First-principles data

Calculations on SiH$_{4}$* → SiH$_{3}$* + H* on Mo(110) precovered with 3.6 Br/nm² (supercell area of 1.12 nm²) with rev-vdW-DF2 (remark: this method missed its lab check on clean surfaces' barriers; an adsorbed state may be short-lived) yield a reverse activation barrier from the separately adsorbed products of 0.57 eV.

With RPBE//rev-vdW-DF2, we obtain for the reaction HCOOH* → HCO* + OH* on Ru(0001) precovered with 1.3 (EtCp) per nm² (1.59 nm² cell) (remark: an adsorbed state may be short-lived) a reverse activation barrier from the separately adsorbed products of 0.64 eV.